r2SCAN predicts that Ag at the Σ13 (31-40)[0001] symmetric tilt grain boundary in hcp Ru (substituting for Ru 2.5 Å from the boundary plane, one solute atom per 0.83 nm²) (remark: this method missed its lab check) has a solute segregation energy, referenced to a substitutional site in bulk Ru (negative values favour segregation) of -0.50 eV.
r2SCAN predicts that S at the Ru(0001)/O-terminated α-quartz SiO2(0001) coincidence interface (one solute atom per 0.82 nm², with SiO2 strained -0.9% and -0.9% to fit a 13:4 surface-cell match at 13.9° rotation) (remark: not checked against measurements; an idealized interface, with no sites tried inside the SiO2) has a solute binding energy at the most stable site relative to a substitutional site in bulk Ru, negative if bound of -2.63 eV.
r2SCAN gives aluminum segregated at the Ru(0001)∥TiN(001) coincidence interface (one solute atom per 1.01 nm², with TiN strained 3.1% and -0.2% to fit a 16:11 surface-cell match at 4.3° rotation) (remark: not checked against measurements; an idealized interface, with no sites tried inside the TiN) a solute binding energy at the most stable site relative to a substitutional site in bulk Ru, negative if bound of -0.60 eV.
r2SCAN gives manganese at the coincidence interface joining Ru(0001) to bcc Ta(110) (one solute per 0.76 nm² of interface, lattice-matched at 6:5 surface cells with a 19.5° twist, mismatch strain of 0.2% and -1.8% taken up by Ta) (remark: not checked against measurements; an idealized interface, with no sites tried inside the Ta) a solute binding energy at the most stable site relative to a substitutional site in bulk Ru, negative if bound of -0.16 eV.
RPBE gives chlorine segregated at the Ru(0001)∥N-terminated wz-AlN(000-1) coincidence interface (one solute atom per 0.76 nm², with AlN strained 0.5% and 0.5% to fit a 4:3 surface-cell match at 30° rotation) (remark: not checked against measurements; an idealized interface, with no sites tried inside the AlN) a solute binding energy at the most stable site relative to a substitutional site in bulk Ru, negative if bound of -2.00 eV.
r2SCAN predicts that Sn segregated to the coincidence interface between Ru(0001) and Si-terminated 3C-SiC(111) (substituting for Ru 1.2 Å from the interface plane, one solute atom per 0.76 nm², matched at 4:3 surface cells, rotated by 30°, SiC strained by 1.4% and 1.4%) (remark: not checked against measurements; an idealized interface, with no sites tried inside the SiC) has a solute segregation energy, referenced to a substitutional site in bulk Ru (negative values favour segregation) of -0.56 eV.